r²SCAN run on monoclinic HfTi5Sn2O [Cm, no. 8] finished: computed band-gap energy = 0.0 eV
r²SCAN run on orthorhombic Li2MgCl4 [Cmmm, no. 65] finished: computed band-gap energy = 6.8 eV
PBEsol run on hexagonal MoAu5 [P-62m, no. 189] finished: computed band-gap energy = 0.0 eV
HSE06 run on Cu6AlGe [P4/mmm], on the lattice of Cu6InGe finished: computed band-gap energy = 0.0 eV
HSEsol run on tetragonal MgC2 [P42/mnm, no. 136] finished: computed band-gap energy = 3.6 eV
HSE03 run on tetragonal Ti3Pd5 [P4/mmm, no. 123], under uniaxial strain of +2.4% in the [100] direction finished: computed band-gap energy = 0.0 eV
HSE06 run on SnZn4SeTe4 [I4/mmm] finished: computed band-gap energy = 0.0 eV
revPBE0 run on tetragonal Ca6SnSiO2 [P4/mmm, no. 123], P4/mmm configuration, 33% heteroatomic pairs finished: computed band-gap energy = 0.9 eV